gas-phase reaction SiH2I2 → SiHI2 + H by ωB97M-V//PBE0-D3(BJ) -> bond dissociation energy at 298 K (as an enthalpy) 365.2 kJ mol⁻¹, ΔG (298 K, 1 bar) 328 kJ mol⁻¹, ΔG (500 K, 1 bar) 302 kJ mol⁻¹, ΔG (700 K, 1 bar) 276 kJ mol⁻¹
diamond cubic silicon, V_Si-Sn_Si complex, charge +1, spin 1/2, about C2h symmetry, nucleus: Si with 4 Si at 2.35 to 2.36 Å, 3.89 Å from the atom with the most spin, mean of 4 alike by DD-PBE0 on HSE06 geometries (remark: sensitive to the k-mesh) -> local spin population from Voronoi analysis 0.019 electrons
Mg adatom on free-standing 1H-TaS2 monolayer with a Ta monovacancy, adsorption site, 47-atom periodic sheet by rev-vdW-DF2 -> work function of the atom-bearing side 6.14 eV
O vacancy near the amorphous Al2O3/amorphous In3GaZn2O8 interface, 2.6 Å into the amorphous In3GaZn2O8 from interface 1, total charge +2, reaction: among the atoms of H in the O vacancy + H on a nearby anion, a step that breaks In-H, Zn-H and O-H and forms In-H and O-H by r²SCAN + transition-state theory with a kT/h prefactor (remark: one path at one site in one model; a more direct path may be much lower; not checked against measurements) -> log10 of the zero-point-energy-corrected forward reaction frequency in Hz (s⁻¹) at 125 °C -7.9, log10 of the zero-point-energy-corrected forward reaction frequency in Hz (s⁻¹) at 400 °C 0.9, log10 k_r (s⁻¹, ZPE-corrected, T = 125 °C) -7.9, log10 k_r (s⁻¹, ZPE-corrected, T = 400 °C) 0.8
gaseous GeCl2(OEt)⁻, singlet, anion of: dichloro(ethoxo)germanium by ωB97X-D3(BJ) -> q_Hirshfeld(Ge) 0.11 e, Hirshfeld charge on each Cl atom -0.37 e, net Hirshfeld charge on the ethoxide ligand -0.37 e
H2F3⁻-induced splitting of Si(OSiH3)F2-OSiH3 (SiO2 model cluster) at its Si–O bond under aqueous conditions, 3 added explicit waters, c(etchant) = 1 mol/L, along the associative path by ωB97M-V/SMD//B3LYP-D4 (remark: this method missed its lab check) -> electronic energy of the reactant complex relative to the isolated reactants -50.6 kJ mol⁻¹, ΔE_elec of TS1 (Si–F formation, H transfer) vs. separated reactants -38.2 kJ mol⁻¹, electronic energy change from the separated reactants to the first intermediate (adduct) -75.4 kJ mol⁻¹, electronic energy of the second transition state relative to the separated reactants (Si-F forms and 2 H transfers) -51.4 kJ/mol, electronic energy of the adduct intermediate IM2 with respect to the separated reactants -91.1 kJ mol⁻¹, third-step (H transfer) transition-state electronic energy relative to the reactants at infinite separation -83.2 kJ mol⁻¹
MoF6 adsorbed on the Mo(110) surface by rev-vdW-DF2 (remark: this method missed its lab check; an adsorbed state has a lower form, perhaps behind a barrier) -> adsorbate binding energy (negative = attractive) -2.59 eV, E_f [reference phases: Mo(s), HF(g), H2(g)] -4.03 eV
the gas-phase reaction TiCp2(OtBu)2 → TiCp2(OH)(OtBu) + Me2C=CH2 by transition-state theory on ωB97M(2)//PBE0-D3(BJ) (remark: not checked against measurements) -> log10 of the high-pressure-limit unimolecular rate constant k∞ in s⁻¹ at 200 °C -11.9, log10 of the high-pressure-limit unimolecular rate constant k∞ in s⁻¹ at 300 °C -7.4, log10 of the high-pressure-limit unimolecular rate constant k∞ in s⁻¹ at 400 °C -4.2
amorphous InGaZnO4 (cooled at 3 K/ps), O atom (bonded to 2 Ga and 1 Zn; 2.69 Å from the defect) at an O vacancy (charge +2; the missing O was bonded to 1 In, 1 Ga and 2 Zn; nearest metals Zn at 2.1 Å, Zn at 2.2 Å, Ga at 2.2 Å, In at 2.3 Å and Ga at 2.9 Å) by DFT (r2SCAN) (remark: such values missed their lab check; a learned potential made the glass) -> ¹⁷O C_Q 5.00 MHz, EFG asymmetry parameter η 0.56
gaseous TeH(vinyl)⁻, doublet, anion of: hydrido(vinyl)tellurium by ωB97X-D3(BJ) (remark: the ion is at best metastable) -> Te(center)–H(ligand) distance 1.852 Å, Te(center)–C(ligand) distance 2.259 Å, angle C-Te-H 139 degrees
zinc blende AlN with Zn on 12.5% of the cation sites and compensating vacancies on 4.17% of the N sites, stress-free, one quasi-random Al42Zn6N46 cell by DFT-PBEsol (remark: the same calculation in HSE06 missed its lab check) -> calculated bandgap (counting any defect levels) 1.00 eV
reaction TaF5(g) + Si2Cl6(g) → Ta(SiCl3)F4(g) + SiCl3F(g) by PBE0-D3(BJ)//ωB97X-D3(BJ) (remark: not checked against measurements) -> reaction enthalpy ΔH_r (298 K) 40.7 kJ mol⁻¹
clean tungsten (110) surface, reaction [O]* + HfCp(NMe2)3 → NMe2* + [O]Hf(C5H5)(NMe2)2 (HfCp(NMe2)3 = (cyclopentadienyl)tris(dimethylamido)hafnium) at a full inhibitor layer of butanoic acid (bound by nPrCOOH → C4H7O* + O* + ½ H2; 4.0 per nm²), A = 1.48 nm², P = 10 Pa by transition-state theory on r²SCAN+rVV10 (remark: not checked against measurements; from a constrained structure, not a true saddle; the final products' energy is unknown; with estimated vibrations) -> log10(r_net / s⁻¹) per site at 150 °C, competing reactions neglected -42.0, log10(r_net / s⁻¹) per site at 250 °C, competing reactions neglected -35.3, log10(r_net / s⁻¹) per site at 350 °C, competing reactions neglected -30.8
gas-phase ligand exchange Mo(CH2CHCH2)Cp(CO)2 + Si2H6 → MoHCp(CO)2 + CH2CHCH2SiH2SiH3 by transition-state theory with Eckart tunneling on ωB97M-V//ωB97X-D3(BJ) (remark: not checked against measurements) -> log10 per-collision reaction probability (HPL, 100 °C) -28.4, log10 per-collision reaction probability (HPL, 200 °C) -23.6, log10 per-collision reaction probability (HPL, 300 °C) -20.5, log10 per-collision reaction probability (HPL, 400 °C) -18.3
amorphous TiO2 with 4.1 OH per nm², H2 adsorbed on a full inhibitor layer of trimethoxy(propyl)silane (bound by Si(nPr)(OMe)3 + H* → SiC5H13O2* + CH4O; 2.0 per nm²), 1.46 nm² cell, gas at 10 Pa by transition-state theory on optB88-vdW//r²SCAN+rVV10 (remark: r2SCAN+rVV10 missed its lab check on layers' densities and losses; one patch of a glass that a learned potential made) -> log10(θ) at adsorption-desorption equilibrium for the intact molecule, 250 °C, reactions ignored -8.9
bare TiN(100), (1-ethyl-1,4-cyclohexadiene)(ethylbenzene)ruthenium adsorbed on a full inhibitor layer of ethanol (bound by EtOH → C2H5O* + ½ H2; 6.7 per nm²), 1.78 nm² cell by r²SCAN+rVV10 (remark: its electronic state is in doubt) -> nearest molecule-to-inhibitor H-H distance 2.20 Å, Ru height of the precursor above the pristine layer's top heavy atom 4.2 Å, net Bader charge of the adsorbed molecule 0.00 e
gaseous WCp2H⁺, triplet, cation of: bis(cyclopentadienyl)hydridotungsten by r²SCAN-D4//ωB97X-D3(BJ) (remark: the singlet is spin-contaminated, so the true gap is probably about twice this) -> electronic energy difference (singlet minus triplet) 0.22 eV
B2 nickel beryllide, r²SCAN geometry by DFT (r2SCAN) (remark: the lattice has imaginary phonons at 295 K in one or more functionals) -> ρ₀λ figure of merit in the constant-mean-free-path approximation 7.63 ×10⁻¹⁶ Ω m²
I + Au system (two neutral atoms in free space), collision treated classically, repulsive wall only, lowest state found, as a function of relative translational energy by scalar-relativistic ωB97M-V (remark: not checked against measurements) -> MTCS at 100 eV 5.79 Å², MTCS at 300 eV 3.89 Å², MTCS at 1000 eV 2.28 Å², MTCS at 3000 eV 1.28 Å²
Al(C2H5)3F* on γ-TiAl(110) with Al termination by r²SCAN+rVV10//rev-vdW-DF2 (remark: the same calculation in rev-vdW-DF2 missed its lab check; the slab's lower magnetic state isn't used) -> ΔE_form (ref. Al(s), CH4(g), HF(g), H2(g)) 1.79 eV
the reaction CNH* → NH* + C* on Mo/N-terminated β-Mo2N(001) by harmonic transition-state theory on r²SCAN+rVV10//rev-vdW-DF2 (remark: the same calculation in rev-vdW-DF2 missed its lab check on barriers; the saddle has no imaginary mode on a rigid slab) -> log10 of the backward rate constant in site⁻¹ s⁻¹ at 300 °C and unit coverages -10.0
first intermediate in the aqueous cleavage of the Si-Cl bond of SiCl3-Cl by water (helped by HF), 3 further explicit waters, etchant at 1 mol/L, associative path; at this point: adduct by ωB97M-V/SMD//B3LYP-D4 -> Wiberg bond order between the central Si and the leaving Cl 0.60, central Si atomic charge (IAO) 1.29 e, IAO atomic charge on the departing Cl atom -0.48 e, Si-F Wiberg bond order (new bond) 0.48
addition reaction CrO2Cl2 + CH3OH → CrO(CH3O)(OH)Cl2 in the gas phase by PW6B95-D3(BJ)//ωB97X-D3(BJ) (remark: not checked against measurements) -> reaction enthalpy ΔH_r (298 K) 45.3 kJ mol⁻¹
gas-phase dissociative ionization e⁻ + BH2(OtBu) → BH(OtBu)⁺ + H + 2 e⁻ by PBE0-D3(BJ)//ωB97X-D3(BJ) (remark: not checked against measurements) -> E_th (thermochemical, 0 K) 10.09 eV
RhAl (amorphous), generated by the melt-quench method, ionic motion neglected by LDA + Kubo-Greenwood on PBEsol geometries (remark: the same calculation in r2SCAN missed its lab check on glasses; a learned potential made the glass) -> residual resistivity ρ_0 173 μΩ·cm
4H-SiC (space group P63mc), interstitial Ag, net spin 1 μB at charge 0 and 0 μB at charge -1, in a metastable form at charge -1 by DD-r²SCAN (remark: one charge is never the lowest (negative U)) -> (0/−1) CTL above the VBM 2.76 eV, (0/−1) CTL below the CBM 0.74 eV
gas-phase reaction Ru(C2H5)Cp(CO) + B(OH)(OSiH3)2 → RuH(OB(OSiH3)2)(C2H5)Cp(CO), second reactant: a molecular model of boron's hydroxyl; surface modeled: silica by ωB97X-D3(BJ) -> ΔS‡(298 K, 1 bar) relative to separated reactants on the singlet surface -191.4 J/(mol K), ZPVE term in the enthalpy barrier for the singlet channel with respect to infinitely separated reactants -4.8 kJ mol⁻¹
gas-phase reaction Al(Me-amd)(CH3)2 → AlH(CH3)2 + CH3NC(CH3)NCH2, Me-amd: N,N'-dimethylacetamidinate by r²SCAN+rVV10//ωB97M-V (remark: the same calculation in ωB97M-V missed its lab check on main-group barriers; the saddle lies below the separated products; a bond opens before this saddle, over an unknown barrier) -> ΔH‡(298 K), single step 189.5 kJ mol⁻¹
gas-phase reaction AsCl2(NEt2) → AsCl2 + NEt2 by PBE0-D3(BJ) (remark: not checked against measurements) -> bond dissociation energy at 298 K (as an enthalpy) 236.7 kJ mol⁻¹, reaction entropy change at 298 K, 1 bar 189 J/(mol K)
reduced-density amorphous SiO2, one NH3 molecule, min.-energy site, 1 cell, d(center–nearest atom) = 2.32 Å in pristine glass, min. contact d(H···O) = 1.94 Å by PBE0-D3(BJ) on r²SCAN+rVV10 geometries (remark: not checked against measurements; the glass is a bond-switching model) -> solution energy (relative to the free gas, negative if bound) -0.69 eV
freestanding Hf0.5Zr0.5O2 membrane with (100) faces and 16 cation layers, derived from the tetragonal P42/nmc polymorph, Miller indices referred to a 3.6 × 3.6 × 5.2 Å cell, alternating Hf and Zr planes, clean surface by r²SCAN+rVV10 (remark: not checked against measurements) -> average bond length of 3-fold coordinated surface O 2.15 Å, average Bader charge on surface O atoms bonded to 3 cations -1.32 e
bixbyite indium sesquioxide, Fe_In, S6-symmetric In site, charge +2, 3 unpaired electrons, no free-carrier scattering by PBEsol (partly with r²SCAN force constants) + T-matrix and Boltzmann transport (remark: the same calculation in r2SCAN missed its lab check on dopants that give free carriers; the defect's scattering is probably a little low; leaves out scattering by the defect's spin or reorientation; the change in the bonds probably reaches beyond the atoms calculated) -> lattice thermal conductivity κ_L (300 K, 1e17 defects/cm³) 12.8 W/mK, lattice thermal conductivity κ_L (300 K, 1e18 defects/cm³) 12.8 W/mK, κ_L at 300 K with 1 × 10¹⁹ defects/cm³ 12.6 W/mK, κ_L at 300 K with 1 × 10²⁰ defects/cm³ 11.3 W/mK, κ_lat(300 K) at a defect concentration of 1×10²¹ cm⁻³ 7.36 W/mK